Calculated properties

Within r2SCAN, SnPb4Ge5 (I-4) is found to have a formation energy of 0.19 eV per atom.
Within PBE, Cd1 Co5 O6 (P3m1) (at 8 gigapascals) is found to have a net magnetic moment of 1.20 μB per atom.
B2 Ni13 Y3 (P6/mmm) (+0.5% (0001) biaxial strain) was studied in PBEsol, where its volume equals 12.4 Å³ per atom.
Within LDA, Al1 In1 P1 Sb1 (R3m) (+1% (0001) biaxial strain) (remark: without LO-TO splitting) is found to have a highest zone-center phonon frequency of 415 cm⁻¹.
Within MACE-MPA-0 (machine-learned potential), WC-type niobium mononitride (P-6m2) (lattice fixed to that of WN) is found to have a lowest optical phonon at the zone centre (negative if imaginary) of 584.3 cm⁻¹.
Nb2W3 (Fmmm) (+3% biaxial strain in the (001) plane) was studied in PBEsol, where its lattice constant a equals 3.286 Å, its lattice constant b equals 4.638 Å, its lattice constant c equals 22.02 Å, its density equals 14.60 g/cm³, its mean distance to the nearest neighbour equals 2.728 Å and its shortest distance from W to its first shell of neighbours equals 2.684 Å.
Cd3SnS2Se2 (P3m1) (on the lattice of Cd3ZnS2Se2) was studied in SCAN, where its calculated band gap equals 1.01 eV.
Within LDA, TaAs (I41md) is found to have a formation energy of -0.63 eV per atom.
W2Ni3Si (P63/mmc) (-1% uniaxial strain along [0001]) was studied in r²SCAN+rVV10, where its density of states within about 0.4 eV of the Fermi level equals 0.855 states/eV per atom, its energy relative to the unstrained cell equals 1.751 meV/atom and its uniaxial stress, positive in tension equals -4.802 GPa.
ZrSnS2Se2 (Cm) (-2.4% biaxial strain in the (100) plane) was studied in LDA, where its volume equals 22.5 Å³ per atom.
Al1 O6 Sb2 Sc1 (C2/m) was studied in PW91, where its calculated smallest direct gap equals 1.440 eV.
Within PET-OMat-S+D3(BJ) (machine-learned potential), gray selenium (Se) (+1.6% (10-10) biaxial strain) is found to have an energy relative to the unstrained cell of 2.078 meV/atom and a mean in-plane stress, positive in tension of 0.763 GPa.
Within PBEsol, GeSn5N8 (F-43m) is found to have a volume of 12.7 Å³ per atom.
Within PET-OMat-S (machine-learned potential), CsKMoF6 (F-43m) (+1.6% uniaxial strain along [111]) is found to have a volume of 20.9 Å³ per atom.
Within r2SCAN, Li2CrSe2 (P-4m2) is found to have a volume of 21.3 Å³ per atom.
Hf2 O6 Zr1 (Immm) was studied in HSE06@PBE, where its calculated smallest direct gap equals 5.446 eV.